DFT results

α-cristobalite SiO<sub>2</sub>(101) with a single-silanol density of 4.9 nm⁻², band of the rock of CH3 bonded to Al (the higher in wavenumber of 2 such; 3 modes per cell) at the reacting site after the step O-SiMe3* + [AlMe2(OiPr)]2 → O-Al2Me3(OiPr)2* + SiMe4 (earlier: SiMe3(NMe2) binds at O-H and loses NMe2 as HNMe2), supercell cross-section 1.6 nm²
functional: DFT (PBEsol)
remark: not checked against measurements; the product may have lower forms; less sure, as it couples to atoms that were held; rough, from few k-points
infrared intensity (per cell, summed over both in-plane directions): 330 km/mol